Simulation summary

formula  space group  case  method  result
HfO6Sr2Ti  #25  -  PBEsol  d_max from Ti to its first coordination shell 2.220 angstrom
TiNbO4  Pca21  -2.4% biaxial strain in the (100) plane  PBE  d_max from Ti to its first coordination shell 2.164 angstrom; out-of-plane strain ε⊥ for the (100) orientation 2.788 %
HfO8Ti3  #65  -  PBEsol  d_max from Ti to its first coordination shell 2.012 angstrom
titanium orthosilicate (TiSiO4)  #5  (100)-plane biaxial strain: +1%  PBE  d_max from Ti to its first coordination shell 1.823 angstrom
Hf2O8TiZr  #21  (001)-plane biaxial strain: +1%  PBEsol  d_max from Ti to its first coordination shell 2.041 angstrom; out-of-plane strain ε⊥ for the (001) orientation -1.224 %
HfTaTi2Si4  Pmm2  -  PBE  d_max from Ti to its first coordination shell 2.972 angstrom
Co2NiSi2Ti  #26  uniaxial [100] strain of -1.5%  PBEsol  d_max from Ti to its first coordination shell 2.756 angstrom; strain averaged over the two transverse directions 0.660 %
IrPd2Si4Ti  #6  (001)-plane biaxial strain: -2%  PBEsol  d_max from Ti to its first coordination shell 2.465 angstrom; out-of-plane strain ε⊥ for the (001) orientation 2.469 %
HfNbTi2Si4  Pmm2  -  PBE  d_max from Ti to its first coordination shell 3.093 angstrom
MoTi  #65  under an applied pressure of 4 GPa  PBE  d_max from Ti to its first coordination shell 3.153 angstrom; volumetric strain -2.155 %
PtSiTi  #62  (001)-plane biaxial strain: +1%  PBEsol  d_max from Ti to its first coordination shell 3.361 angstrom; out-of-plane strain ε⊥ for the (001) orientation -0.713 %
Ge2O6Ti  #21  under an applied pressure of 7.5 GPa  PBEsol  d_max from Ti to its first coordination shell 1.771 angstrom; volumetric strain -8.230 %